DFT results

[DFT-r2SCAN] ordered Ga2S1.5Te1.5 (space group Immm, orthorhombic), under 2 GPa pressure: unit-cell edge length a = 3.754 Å, lattice constant b = 5.629 Å, cell length c = 20.38 Å, crystallographic density D_x = 5.845 g/cm3, mean nearest-neighbour distance = 2.608 Å, minimum first-shell distance around S = 2.406 Å
[r²SCAN+D3(BJ)] AlPS4 (space group I222, orthorhombic): calculated smallest direct gap = 2.914 eV
[DFT-PBEsol] CoPb2TeO6 (space group Fm-3m) (remark: not the ground state): magnetic moment = 0.3 μ_B/atom
[DFT-PBEsol] TaNb2CN2 (space group Imm2, orthorhombic), biaxially strained by +3% in the (001) plane: density of states within about 0.2 eV of the Fermi energy = 0.409 states/eV per atom, E(ε) − E(0) = 33.06 meV/atom, average in-plane stress (tensile positive) = 15.90 GPa